Calculated properties

1. monoclinic ZrSe2S6 (space group C2/m, #12): rVV10 hole mass (harmonic mean over directions) 0.317 m_e